DFT results

## In atom inserted into amorphous LaAlO3, Fermi level at mid-gap
HSE06 on r2SCAN geometries results
remark: not checked against measurements; a learned potential made the glass
most stable charge state: 3 e

## an extra Ir atom in amorphous La2Hf2O7, Fermi level at mid-gap
HSE06 on r2SCAN geometries results
remark: not checked against measurements; a learned potential made the glass
most stable charge state: 1 e

## silicon carbide [F-43m, no. 216], titanium on the silicon sublattice at the C-core 30° Shockley partial dislocation, Burgers vector 1/6⟨112⟩, line along ⟨110⟩, glide plane (111), core structure: glide set, with its core atoms paired along the line, one defect per 12.3 Å of line
HSE06 on r2SCAN geometries results
remark: not checked against measurements
most stable charge state (at the core, Fermi level at mid-gap): 0.00 e
most stable charge state (in the bulk, Fermi level at mid-gap): 0.00 e

## interstitial Rh atom in borosilicate glass with a B:Si ratio of 4:15, Fermi level at mid-gap
r²SCAN results
remark: not checked against measurements; the glass is a bond-switching model
most stable charge state: 1 e

## Mo atom inserted into amorphous Ge2As3Se5, Fermi level at mid-gap
DD-PBE0 on r2SCAN geometries results
remark: not checked against measurements; a learned potential made the glass; no lower charge was tried; the guest binds to a flaw of the glass in some cells
most stable charge state: 0.00 e

## germanium [Fd-3m, no. 227], substitutional C on the Ge site at the 90° Shockley partial dislocation, Burgers vector 1/6⟨112⟩, line along ⟨110⟩, glide plane (111), core structure: glide set, with the single-period reconstruction, one defect per 16.1 Å of line
HSE06 on r2SCAN geometries results
remark: not checked against measurements; an electronic state is unsure
most stable charge state (at the core, Fermi level at mid-gap): 0.00 e
most stable charge state (in the bulk, Fermi level at mid-gap): 0.00 e

## La atom inserted into amorphous Na2Si2O5, Fermi level at mid-gap
r²SCAN results
remark: not checked against measurements; a learned potential made the glass
most stable charge state: 3 e

## gallium arsenide [F-43m, no. 216], substitutional Te on the As site at a perfect screw dislocation, Burgers vector 1/2⟨110⟩, line along ⟨110⟩, core structure: glide set, reconstructed with a double period, one defect per 16.0 Å of line
HSE06 on r2SCAN geometries results
remark: not checked against measurements
most stable charge state (at the core, Fermi level at mid-gap): 1 e
most stable charge state (in the bulk, Fermi level at mid-gap): 1 e
transition level above the bulk valence band (+1/0, at the core): 0.82 eV
transition level above the bulk valence band (0/-1, at the core): 0.88 eV

## boron phosphide [F-43m, no. 216], nitrogen on the phosphorus sublattice at the B-core 30° Shockley partial dislocation, Burgers vector 1/6⟨112⟩, line along ⟨110⟩, glide plane (111), core structure: glide set, with its core atoms paired along the line, one defect per 12.8 Å of line
HSE06 on r2SCAN geometries results
remark: not checked against measurements
most stable charge state (at the core, Fermi level at mid-gap): 0.00 e
most stable charge state (in the bulk, Fermi level at mid-gap): 0.00 e

## In atom inserted into amorphous In2O3, Fermi level at mid-gap
r2SCAN+rVV10 on r2SCAN geometries results
remark: not checked against measurements; a learned potential made the glass
most stable charge state: 3 e

## Si [Fd-3m], interstitial Zn at the perfect screw dislocation, Burgers vector 1/2⟨110⟩, line along ⟨110⟩, core structure: glide set, reconstructed with a double period, one defect per 15.4 Å of line
HSE06 on r2SCAN geometries results
remark: not checked against measurements
most stable charge state (at the core, Fermi level at mid-gap): 0.00 e
most stable charge state (in the bulk, Fermi level at mid-gap): 1 e
transition level above the bulk valence band (+1/0, at the core): 0.29 eV
transition level above the bulk valence band (+2/+1, in the bulk): 0.34 eV
transition level above the bulk valence band (+1/0, in the bulk): 0.74 eV

## interstitial Rh atom in sp²-bonded a-BN, Fermi level at mid-gap
HSE06 on r2SCAN geometries results
remark: not checked against measurements; the glass is a bond-switching model; no lower charge was tried; the guest binds to a flaw of the glass in some cells
most stable charge state: 0.00 e

## Mg atom inserted into amorphous SrTiO3, Fermi level at mid-gap
r²SCAN results
remark: not checked against measurements; a learned potential made the glass
most stable charge state: 2 e

## isolated La atom dissolved interstitially in an amorphous Si-rich SiN:H dielectric (H atomic fraction 13%), Fermi level at mid-gap
r2SCAN+rVV10 on r2SCAN geometries results
remark: not checked against measurements; the glass is a bond-switching model
most stable charge state: 1 e

## Rh atom inserted into amorphous MgAl2O4, Fermi level at mid-gap
r²SCAN results
remark: not checked against measurements; a learned potential made the glass
most stable charge state: 1 e

## interstitial Y in p-OSG (SiCOH), CH3/Si = 2/3, Fermi level at mid-gap
r²SCAN results
remark: not checked against measurements; the glass is a bond-switching model; a higher charge may be more stable
most stable charge state: 1 e

## indium phosphide [F-43m, no. 216], substitutional Ga on the In site at the In-core 30° Shockley partial, Burgers vector 1/6⟨112⟩, line along ⟨110⟩, glide plane (111), core structure: glide set, with its core atoms paired along the line, one defect per 16.7 Å of line
HSE06 on r2SCAN geometries results
remark: not checked against measurements
most stable charge state (at the core, Fermi level 65% of the way up the gap): 0.00 e
most stable charge state (in the bulk, Fermi level 65% of the way up the gap): 0.00 e

## Zn atom inserted into amorphous La2O3, Fermi level at mid-gap
PBEsol on r2SCAN geometries results
remark: not checked against measurements; a learned potential made the glass
most stable charge state: 2 e

## single Y atom inserted into an amorphous SiCN:H network with 21 at.% H, Fermi level at mid-gap
DD-PBE0 on r2SCAN geometries results
remark: not checked against measurements; the glass is a bond-switching model; the guest binds to a flaw of the glass in some cells
most stable charge state: 1 e

## Co atom inserted into amorphous Ga2O3, Fermi level at mid-gap
HSE06 on r2SCAN geometries results
remark: not checked against measurements; a learned potential made the glass; this method may prefer other sites
most stable charge state: 2 e

## interstitial Ta atom in OSG (SiCOH) with two methyl groups per three Si atoms, Fermi level at mid-gap
DD-PBE0 on r2SCAN geometries results
remark: not checked against measurements; the glass is a bond-switching model; a higher charge may be more stable
most stable charge state: 1 e

## aluminum arsenide [F-43m, no. 216], carbon on the arsenic sublattice at the Al-core 90° Shockley partial dislocation, Burgers vector 1/6⟨112⟩, line along ⟨110⟩, glide plane (111), core structure: glide set, with the double-period reconstruction, one defect per 16.1 Å of line
HSE06 on r2SCAN geometries results
remark: not checked against measurements
most stable charge state (at the core, Fermi level at mid-gap): 1 e
most stable charge state (in the bulk, Fermi level at mid-gap): -1 e

## gallium phosphide [F-43m, no. 216], undissociated screw dislocation with interstitial Li at its core,, Burgers vector 1/2⟨110⟩, line along ⟨110⟩, core structure: glide set, reconstructed with a double period, one defect per 15.4 Å of line
HSE06 on r2SCAN geometries results
remark: not checked against measurements
most stable charge state (at the core, Fermi level at mid-gap): -1 e
most stable charge state (in the bulk, Fermi level at mid-gap): 1 e
transition level above the bulk valence band (+1/0, at the core): 1.05 eV
transition level above the bulk valence band (0/-1, at the core): 1.11 eV

## gallium antimonide [F-43m, no. 216], oxygen on the antimony sublattice at the Ga-core 30° Shockley partial dislocation, Burgers vector 1/6⟨112⟩, line along ⟨110⟩, glide plane (111), core structure: glide set, with its core atoms paired along the line, one defect per 17.3 Å of line
HSE06 on r2SCAN geometries results
remark: not checked against measurements; an electronic state is unsure
most stable charge state (at the core, Fermi level at mid-gap): 1 e
most stable charge state (in the bulk, Fermi level at mid-gap): -1 e
transition level above the bulk valence band (+1/-1, in the bulk): 0.39 eV

## interstitial Ni atom in sp²-bonded a-BN, Fermi level at mid-gap
DD-PBE0 on r2SCAN geometries results
remark: not checked against measurements; the glass is a bond-switching model
most stable charge state: 1 e

## Sn atom inserted into amorphous In2O3, Fermi level at mid-gap
r2SCAN+rVV10 on r2SCAN geometries results
remark: not checked against measurements; a learned potential made the glass; the cell was lower at charge +3, which isn't counted
most stable charge state: 4 e

## single Ni interstitial in densified amorphous SiO2, Fermi level at mid-gap
HSE06 on r2SCAN geometries results
remark: not checked against measurements; the glass is a bond-switching model
most stable charge state: 1 e

## isolated Ag atom dissolved interstitially in an amorphous Si-rich SiN:H dielectric (H atomic fraction 13%), Fermi level at mid-gap
HSE06 on r2SCAN geometries results
remark: not checked against measurements; the glass is a bond-switching model; no lower charge was tried
most stable charge state: -1 e